Computed values

Task: estimate the MACE-MPA-0 (machine-learned potential) result for Hf2NbO6 (P-3m1, No. 164) (-3% biaxial strain in the (0001) plane).
Answer: V/N 10.7 Å3/atom